DFT results

We ran r²SCAN-D4//ωB97X-D3(BJ) on the gas-phase dissociative electron attachment e⁻ + ZnMeI → ZnMe⁻ + I (remark: not checked against measurements) and found that its thermodynamic energy threshold E_thr at 0 K is 2.73 eV.
When the band of the Si-O stretch of OH bonded to Si (mixed with the motion of the slab's own bonds; the lower in wavenumber of 2 such; one mode per cell) at the reacting site before the step O-H* + O-SiH3* → (O)2SiH2* + H2 (earlier: SiH3(NiPr2) binds at O-H and loses NiPr2 as HNiPr2) on SiO2 (amorphous, surface OH: 4.1 nm⁻²) (1.5 nm² per periodic cell) is calculated with rev-vdW-DF2 (remark: not checked against measurements; one small patch, and a learned potential made the glass), the IR intensity per cell with the field normal to the surface is 13 km/mol.